Calculated properties

Task: estimate the r²SCAN result for CaLu3HfN5 in Cm, No. 8.
Answer: E_f -1.94 eV/atom

Q: What does r²SCAN give for Ir3Pt2B3 in P3m1, No. 156?
A: The ρ is 17.46 g/cc, the atomization energy per atom is 6.60 eV/atom and the density of states at the Fermi level is 0.45 per eV per atom.